First-principles data

r²SCAN run on AgGaAl (space group P3m1) finished: absorptive part of the interband relative permittivity at 3 eV = 13, absorptive part of the interband relative permittivity at 5 eV = 2.7